Computed values

Task: estimate the r2SCAN result for Ca₃Ru₄Ge₄ (I4̄3m).
Answer: N(E) within ~0.4 eV of E_F 0.489 states/eV per atom

Q: What does optB88-vdW give for a neutral As-on-P antisite in Y8As4P3S (R-3m) (32-atom cell)?
A: The N(E) within ~0.4 eV of E_F is 0.170 states/eV per atom.